DFT results

compound; symmetry; system; method; remark; result
HZO; P1̄; barium-on-zirconium substitution (Ba_Zr), ordered alloy; HSE06; the host's gap may be too narrow; "transition level ε(0/+4) measured from the VBM 0.92 eV; transition level ε(0/+4) measured down from the CBM 4.53 eV; transition level ε(−2/0) measured from the VBM 1.62 eV; transition level ε(−2/0) measured down from the CBM 3.83 eV"
baddeleyite-type hafnium oxide; -; copper-strontium pair (Cuᵢ–Sr_Hf), ground-state configuration in each charge state; r2SCAN; not checked against measurements; "transition level ε(−1/0) measured from the VBM 2.14 eV; ∂(ε(0/-1) − E_VBM)/∂P -25 meV/GPa; pressure coefficient of the energy separation from the (0/-1) level up to the CBM 30 meV/GPa"